Calculated properties

compound, space group, case, theory, result, experiment
Al2TaO5, P3, -, r²SCAN, crystal density 6.71 g/cm3; energy relative to competing phases 71 meV atom⁻¹; cohesion energy 6.76 eV/atom, -
NiZrWN4, P-1, -, r²SCAN, crystal density 7.63 g/cm3; cohesion energy 6.07 eV/atom, -
Zr2Pb, I4/mmm, -, r2SCAN+rVV10, crystal density 9.40 g/cm3; cohesion energy 5.33 eV/atom; electronic density of states at the Fermi level N(EF) 0.398 per eV per atom, -
VSi2P4, R3m, -, r²SCAN, crystal density 2.86 g/cm3; energy relative to competing phases 45 meV atom⁻¹; cohesion energy 4.28 eV/atom, -
NaAgF2, R-3m, -, r²SCAN, crystal density 4.68 g/cm3; cohesion energy 3.46 eV/atom, -
BaLaMnF7, P-1, -, r2SCAN+U, crystal density 4.88 g/cm3; energy relative to competing phases 54 meV atom⁻¹, -
Pm3TlN, Pm-3m, -, r2SCAN+rVV10, crystal density 8.93 g/cm3; electronic density of states at the Fermi level N(EF) 0.345 per eV per atom, -
ScGaSiO5, C2/m, -, r²SCAN, crystal density 3.55 g/cm3; energy relative to competing phases 64 meV atom⁻¹; cohesion energy 6.17 eV/atom, -
Cu6FeAlRh6O15, P3m1, -, r2SCAN+U, crystal density 6.60 g/cm3; energy relative to competing phases 40 meV atom⁻¹, -
CuZn, Pmma, spin polarization neglected, r²SCAN, crystal density 8.60 g/cm3; cohesion energy 2.79 eV/atom; electronic density of states at the Fermi level N(EF) 0.246 per eV per atom, "CuZn (zhanghengite, Pm-3m): density = 8.32 g/cm³ (calculated from X-ray cell)"
AcCo2Si2, I4/mmm, -, r²SCAN, crystal density 7.58 g/cm3; cohesion energy 5.03 eV/atom; electronic density of states at the Fermi level N(EF) 0.683 per eV per atom, -
Ca2Fe2TaN5, R-3m, -, r²SCAN, crystal density 6.62 g/cm3; energy relative to competing phases 223 meV atom⁻¹; cohesion energy 5.26 eV/atom; electronic density of states at the Fermi level N(EF) 0.22 per eV per atom, -
LaW2N3, P4/mmm, -, r²SCAN, crystal density 11.39 g/cm3; energy relative to competing phases 15 meV atom⁻¹; cohesion energy 6.71 eV/atom; electronic density of states at the Fermi level N(EF) 0.23 per eV per atom, -
ZnBe2S3, P21, -, r2SCAN+rVV10, crystal density 3.13 g/cm3; energy relative to competing phases 18 meV atom⁻¹; cohesion energy 4.25 eV/atom, -
WGa9, C2/m, -, r²SCAN, crystal density 6.97 g/cm3; energy relative to competing phases 81 meV atom⁻¹; cohesion energy 3.32 eV/atom; electronic density of states at the Fermi level N(EF) 0.20 per eV per atom, -
ordered GeSe0.8S0.2, R-3m, -, r2SCAN+rVV10, crystal density 5.53 g/cm3; energy relative to competing phases 89 meV atom⁻¹; cohesion energy 3.58 eV/atom; electronic density of states at the Fermi level N(EF) 0.00 per eV per atom, -
Ca2Ti, P2/c, -, optB86b-vdW, crystal density 2.38 g/cm3; energy relative to competing phases 482 meV atom⁻¹; electronic density of states at the Fermi level N(EF) 1.13 per eV per atom, -
Cu2NbO4F, C2, -, r²SCAN, crystal density 5.01 g/cm3; energy relative to competing phases 40 meV atom⁻¹, -
NiIn2Sb3, C2/c, -, r2SCAN+rVV10, crystal density 7.39 g/cm3; energy relative to competing phases 98 meV atom⁻¹; cohesion energy 3.22 eV/atom; electronic density of states at the Fermi level N(EF) 0.10 per eV per atom, -
NbNi, Pmc21, no spin, r²SCAN, crystal density 9.00 g/cm3; cohesion energy 5.75 eV/atom; electronic density of states at the Fermi level N(EF) 0.961 per eV per atom, -
Sc2SbTe3, C2/m, -, r2SCAN+rVV10, crystal density 5.53 g/cm3; energy relative to competing phases 31 meV atom⁻¹; cohesion energy 4.29 eV/atom; electronic density of states at the Fermi level N(EF) 0.20 per eV per atom, -
Zn3O2S, P21, -, r2SCAN+rVV10, crystal density 5.03 g/cm3; energy relative to competing phases 45 meV atom⁻¹; cohesion energy 3.69 eV/atom, -
La2I2Br, C2/m, -, r2SCAN+D4, crystal density 5.15 g/cm3; energy relative to competing phases 80 meV atom⁻¹, -
La2FeS4, Pnma, -, r2SCAN+rVV10, crystal density 4.55 g/cm3; energy relative to competing phases 74 meV atom⁻¹; cohesion energy 5.56 eV/atom, "La2FeS4 (monoclinic superstructure): density = 4.98 g/cm³ (X-ray density, X-ray diffraction)"
Mn2AlGe2, P4/nmm, -, r²SCAN, crystal density 6.01 g/cm3; energy relative to competing phases 91 meV atom⁻¹; cohesion energy 3.66 eV/atom; electronic density of states at the Fermi level N(EF) 0.55 per eV per atom, -
Rh2Pd3Bi4, P63/mmc, -, r2SCAN+rVV10, crystal density 12.18 g/cm3; energy relative to competing phases 48 meV atom⁻¹; cohesion energy 4.11 eV/atom; electronic density of states at the Fermi level N(EF) 0.71 per eV per atom, -
Ba5Mo2Tc3O15, P63/mmc, -, SCAN, crystal density 7.02 g/cm3; electronic density of states at the Fermi level N(EF) 0.19 per eV per atom, -
Ti5Si2O, Immm, -, r²SCAN, crystal density 4.58 g/cm3; energy relative to competing phases 219 meV atom⁻¹; cohesion energy 5.50 eV/atom; electronic density of states at the Fermi level N(EF) 0.50 per eV per atom, -
Fr2BiCu3F11, Cm, -, r2SCAN+U, crystal density 6.05 g/cm3; energy relative to competing phases 24 meV atom⁻¹, -
MoTe, C2/m, -, r2SCAN+rVV10, crystal density 7.05 g/cm3; energy relative to competing phases 3 meV atom⁻¹; cohesion energy 4.50 eV/atom; electronic density of states at the Fermi level N(EF) 0.35 per eV per atom, -
Zr3O, P6222, -, r²SCAN, crystal density 6.69 g/cm3; energy relative to competing phases 19 meV atom⁻¹; cohesion energy 6.48 eV/atom; electronic density of states at the Fermi level N(EF) 0.64 per eV per atom, -
Cu2NiWO5, C2/m, -, r2SCAN+U, crystal density 6.52 g/cm3; energy relative to competing phases 119 meV atom⁻¹, -